{"formula": "the reaction SiH2Cl* → SiH2* + Cl* on Si-terminated IrSi(011) (axes b < a < c)", "xc": "rev-vdW-DF2", "remark": "not checked against measurements", "reaction energy at infinite separation of the adsorbed species [eV]": -0.28}
{"formula": "N-transfer step from adsorbed HCN to the Co(0001) surface, HCN* → CH* + N*", "xc": "r2SCAN+rVV10//rev-vdW-DF2", "remark": "not checked against measurements", "reaction energy at infinite separation of the adsorbed species [eV]": 0.79}
{"formula": "reaction cyclo[C(CF3)CHC(CF3)OSiHO]* → SiHOC(CF3)(CHC(CF3)(O))* on Cu(111)", "xc": "rev-vdW-DF2", "remark": "not checked against measurements", "reaction energy at infinite separation of the adsorbed species [eV]": 0.97}
{"formula": "Ni(PF3)4* → Ni(PF3)3* + PF3* on Al/Ni-terminated NiAl(110)", "xc": "rev-vdW-DF2", "remark": "this method puts whole depositions too far uphill", "reaction energy at infinite separation of the adsorbed species [eV]": -1.19}
{"formula": "bare ruthenium(0001)", "case": "reaction Hf(NO3)4 → Hf(NO3)4* (between the inhibitors) at a full inhibitor layer of (dimethylamino)trimethylsilane (bound by SiMe3(NMe2) → SiC5H14N* + ½ H2; 1.9 per nm²), 1.57 nm² cell", "xc": "r2SCAN+rVV10", "remark": "not checked against measurements; other bonds change too; the inhibitors move aside, over an unknown barrier", "final-state energy with products adsorbed, relative to reactants at infinite separation [eV]": -5.29}
{"formula": "the reaction Si(CH3)2(OC(CF3)(CHC(CF3)(O)))* → Si(CH3)(OC(CF3)(CHC(CF3)(O)))* + CH3* on Ir(111)", "xc": "r2SCAN+rVV10//rev-vdW-DF2", "remark": "not checked against measurements", "reaction energy at infinite separation of the adsorbed species [eV]": -0.48}
{"formula": "bare platinum(111)", "case": "reaction Hacac → C5H7O2* + H* (by C-H scission, with further changes of bonds; Hacac = acetylacetone (enol)), 1.07 nm² cell", "xc": "rev-vdW-DF2//r2SCAN+rVV10", "remark": "not checked against measurements; its electronic state is in doubt; other bonds change too", "final-state energy with products adsorbed, relative to reactants at infinite separation [eV]": -1.31}
{"formula": "adsorbate-free CoSi2 (111) facet ending in a Si–Co–Si sandwich", "case": "etch step CCl4(g) → CCl3 (near the surface, with no covalent bond to it) + Cl (on 1 Co and 1 Si) (CCl4 breaking its C-Cl bond), 1.10 nm² cell", "xc": "r2SCAN+rVV10", "remark": "not checked against measurements; the path was followed in a higher electronic state", "reaction energy from the separated reactants to the product [eV]": -1.00}
{"formula": "elementary step Ta(NH)F4* → Ta(NH)F3* + F* on the N-terminated (10-11) surface of ε-phase TaN", "xc": "r2SCAN+rVV10//rev-vdW-DF2", "remark": "this method puts whole depositions too far uphill", "reaction energy at infinite separation of the adsorbed species [eV]": -1.14}
{"formula": "reaction SiN(CH3)2* → N(CH3)2* + Si* on Si-terminated HfSi(210) (axes b < c < a)", "xc": "r2SCAN+rVV10//rev-vdW-DF2", "remark": "not checked against measurements", "reaction energy at infinite separation of the adsorbed species [eV]": 0.32}
{"formula": "porous organosilicate glass (SiCOH) with a CH3:Si ratio of 2:3 (Si27C18O45H54 model)", "case": "reaction Si-O + HBr → Si-Br + H-O of one molecule with one Si-O bond, at one 1.64 Å bond picked for a low transition state, with the attacked Si bonded to 3 O and 1 C, and the leaving O to 2 Si at an angle of 128° to the bond", "xc": "r2SCAN+rVV10", "remark": "this method missed its lab check on reaction energies; the glass is a bond-switching model", "energy of the product minus that of the free molecule plus the empty glass [eV]": -0.17}
{"formula": "decomposition AlClI2* → AlI2* + Cl* over Al-terminated γ-TiAl(110)", "xc": "RPBE//rev-vdW-DF2", "remark": "this method puts whole depositions too far uphill", "reaction energy at infinite separation of the adsorbed species [eV]": 0.03}
{"formula": "Mo(OH)* + H* → Mo* + H2O* on Mo(321)", "xc": "optB88-vdW//rev-vdW-DF2", "remark": "this method puts whole depositions too far uphill", "reaction energy at infinite separation of the adsorbed species [eV]": 1.54}
{"formula": "the reaction Ti(CH3CH(CH3)O)(NH3)* → Ti(NH3)* + CH3CH(CH3)O* on N/Ti-terminated TiN(100)", "xc": "rev-vdW-DF2", "remark": "this method puts whole depositions too far uphill", "reaction energy at infinite separation of the adsorbed species [eV]": 1.33}
{"formula": "Si(100)-2×1:H, with a single H on every dimer atom", "case": "reaction PH3 → PH2* + H* (opening one of the surface's Si-Si bonds), 1.18 nm² cell", "xc": "ωB97M-V//r2SCAN+rVV10 with a CCSD(T) cluster correction", "remark": "not checked against measurements", "final-state energy with products adsorbed, relative to reactants at infinite separation [eV]": -0.35}
{"formula": "amorphous SiN:H containing 20 at.% hydrogen (modeled as Si44N62H26)", "case": "reaction Si-N + H2 → Si-H + H-N of one molecule with one Si-N bond, lowest found in a search over such bonds", "xc": "rev-vdW-DF2 on r2SCAN+rVV10 geometries", "remark": "the same calculation in r2SCAN+rVV10 missed its lab check on reaction energies; the glass is a bond-switching model", "energy of the product minus that of the free molecule plus the empty glass [eV]": -0.53}
{"formula": "NH2/NH-terminated amorphous Si3N4 (4.3 NH2/nm², 4.3 NH/nm²)", "case": "reaction [C5H7O2]* + TiCl4 → Cl* + [C5H7O2]TiCl3 at a full inhibitor layer of acetylacetone (enol) (bound by Hacac + NH2* → C5H7O2* + NH3; 3.4 per nm²), 1.16 nm² cell", "xc": "ωB97M-V//r2SCAN+rVV10", "remark": "not checked against measurements; its edge-sharing tetrahedra may be unusually reactive; one patch of a glass that a learned potential made; the slab has a lower form", "final-state energy with products adsorbed, relative to reactants at infinite separation [eV]": -1.19, "overall energy change of reaction from isolated reactants to isolated products [eV]": -0.12}
{"formula": "methylated silica glass (SiCOH) with equal numbers of methyl groups and Si atoms (simulation cell Si22C22O33H66)", "case": "reaction Si-CH3 + HF → Si-F + CH4 of one molecule with one Si-CH3 bond, at one 1.84 Å bond picked as typical, with the attacked Si bonded to 3 O and 1 C, and the leaving C to 3 H and 1 Si at angles of 109°, 111° and 113° to the bond", "xc": "r2SCAN on r2SCAN+rVV10 geometries", "remark": "the same calculation in r2SCAN+rVV10 missed its lab check on reaction energies; the glass is a bond-switching model", "ΔEr (free gas + empty glass → reacted glass + free gaseous byproduct, < 0 if favorable) [eV]": -1.72}
{"formula": "SiCl2CH3* → CH3* + SiCl2* on Co/Si-terminated CoSi(100)", "xc": "RPBE//rev-vdW-DF2", "remark": "not checked against measurements", "reaction energy at infinite separation of the adsorbed species [eV]": 0.58}
{"formula": "reaction Al(CH3CH(CH2)CH3)2(iPr-amd)* → Al(CH3CH(CH2)CH3)2* + iPr-amd* on Al/Co-terminated CoAl(110)", "case": "iPr-amd: N,N'-diisopropylacetamidinate", "xc": "r2SCAN+rVV10//rev-vdW-DF2", "remark": "this method puts whole depositions too far uphill; the slab's lower magnetic state isn't used", "reaction energy at infinite separation of the adsorbed species [eV]": -0.72}
{"formula": "reaction SiCl3* → SiCl2* + Cl* on Si-terminated ZrSi2(021) (axes c < a < b)", "xc": "r2SCAN+rVV10//rev-vdW-DF2", "remark": "not checked against measurements", "reaction energy at infinite separation of the adsorbed species [eV]": -0.72}
{"formula": "Ni(CO)2* → Ni(CO)* + CO* on Ni(111)", "xc": "rev-vdW-DF2", "remark": "this method puts whole depositions too far uphill", "reaction energy at infinite separation of the adsorbed species [eV]": 0.11}
{"formula": "amorphous HfO2 with 6.7 OH per nm²", "case": "reaction O-H* + HfI4 → O-HfI3* + HI at a full inhibitor layer of acetylacetone (enol) (bound by Hacac + OH* → C5H7O2* + H2O; 3.3 per nm²), 1.19 nm² cell", "xc": "ωB97M-V//r2SCAN+rVV10", "remark": "not checked against measurements; a surface atom is drawn up, over an unknown barrier; one patch of a glass that a learned potential made", "final-state energy with products adsorbed, relative to reactants at infinite separation [eV]": -0.06, "overall energy change of reaction from isolated reactants to isolated products [eV]": 0.26}
{"formula": "chlorine transfer from adsorbed Al(CH3CH(CH2)CH3)Cl to the Al-terminated RuAl(100) surface leaving adsorbed Al(CH3CH(CH2)CH3)", "xc": "optB88-vdW//rev-vdW-DF2", "remark": "this method puts whole depositions too far uphill", "reaction energy at infinite separation of the adsorbed species [eV]": 0.51}